HSE06 predicts that FeSi-type RuSi (-1% uniaxial strain along [110]) (remark: without LO-TO splitting) has a maximum zone-center phonon frequency (no LO-TO splitting) of 465 cm^-1.